Calculated properties

Calculations on InMgBi (space group F-43m, cubic) (under an applied pressure of 3 GPa) with hybrid DFT (HSE06) yield a calculated E_gap of 0.00 eV.

Calculations on In2AlGaTe3Se (space group Cm) with DFT (LDA) (remark: doubtful: it includes the strain energy of another functional's geometry) yield a formation energy per atom of -0.30 eV atom⁻¹.

With DFT-PBEsol, we obtain for NiSnTe₂ (space group R-3m, rhombohedral) an atomic volume of 23.2 Å³/atom.

With TASK, we obtain for BeMg₂CdTe₄ (space group P-42m, tetragonal) a mh* (harmonic average over directions) of 0.503 mₑ.